MgGaAlS₂Te₂ (P1)
functional: r2SCAN
directional harmonic mean hole mass ⟨1/m_h*⟩⁻¹: 1.146 mₑ
frequency of the highest optical mode at Γ in the computed cell: 420.4 cm^-1

CsKTe (P4₂/mmc)
functional: SG4
directional harmonic mean hole mass ⟨1/m_h*⟩⁻¹: 1.728 mₑ
Hill shear modulus: 4.28 GPa
VRH Young's modulus: 11.46 GPa
C11: 18.21 GPa
C12: 9.92 GPa

CsGeSbBr₆ (P312)
functional: PBEsol
remark: doubtful
directional harmonic mean hole mass ⟨1/m_h*⟩⁻¹: 4.955 mₑ

Cd3Zn2Se2Te3 (Imm2)
functional: r2SCAN
directional harmonic mean hole mass ⟨1/m_h*⟩⁻¹: 0.240 mₑ